formula	symmetry	method	remark	formation energy from the elements [eV/atom]
monoclinic Ti6CdLi2C3	#8	DFT (PBEsol)	-	-0.5
LaZnSi	P4/nmm	PET-OMAD-S (machine-learned potential)	-	-0.4
rhombohedral AlCuTe2	#160	TPSS	doubtful: it includes the strain energy of another functional's geometry	-0.2
monoclinic RuY2LiO6	#14	DFT (PBEsol)	not the ground state	-2.6
tetragonal Cu2AuPSe4	#121	WC	-	-0.1
MoGe2C3	P3m1	DFT (r2SCAN)	-	0.5
orthorhombic RuTi5	#65	RPA@r2SCAN	-	-0.2
orthorhombic HfScNO2	#24	MACE-MPA-0 (machine-learned potential)	-	-2.8
tetragonal Al2InIr3	#123	DFT (PBEsol)	-	-0.6
trigonal Ag2CaTe2	#164	DFT (PBEsol)	-	-0.7
tetragonal SrRbH2F	#123	WC	-	-1.5
NbWS2Te2	P-6m2	DFT (PBEsol)	doubtful: it includes the strain energy of another functional's geometry	-0.6
MgPtPdSn	F-43m	r2SCAN+SOC	-	-0.7
tetragonal InCsS2	#119	MS2	doubtful: it includes the strain energy of another functional's geometry	-1.0
cubic Fe7Mn	#225	TPSS	doubtful: it includes the strain energy of another functional's geometry	0.2
tetragonal ZnPdPt	#107	hybrid DFT (HSE06)	-	-0.6
tetragonal GaZnMn	#129	DFT (r2SCAN)	-	0.0
orthorhombic Sn2InCu4Au	#25	r2SCAN+SOC	doubtful: it includes the strain energy of another functional's geometry	0.1
CsInZrF6	C2	PET-MAD-S 1.6 (machine-learned potential)	-	-3.4
orthorhombic Nb2Ti2SeS	#74	vdW-DF3-opt2	-	-0.9
rhombohedral SnGe3	#166	PBEsol+SOC	doubtful: it includes the strain energy of another functional's geometry	0.0
orthorhombic Ti2CSi	#44	PET-MAD-S 1.6 (machine-learned potential)	-	-0.5
tetragonal InNi2Pd	#123	rMS-RPBEl	-	-0.2
tetragonal Al4Ni	#139	DFT (PBEsol)	-	-0.3